When an O atom (neighbours Zn at 1.86 Å (which has 4 O), Zn at 1.92 Å (4 O), In at 1.99 Å (4 O); 2.61 Å from the defect) at interstitial H (charge -1; as H on metal; nearest metals Zn at 1.7 Å, Zn at 1.8 Å, In at 3.0 Å, Ga at 3.0 Å and In at 3.2 Å) in amorphous phase of In-Ga-Zn-O with 2:1:2 cation stoichiometry is calculated with LAK ΔSCF on r2SCAN geometries (remark: not checked against measurements; a learned potential made the glass; usually not the lowest form at this charge; without the cell's charged background, about 0.2 eV higher per unit of positive charge), the O 1s core-level binding energy shift relative to the O average in the defect-free film is -0.12 eV.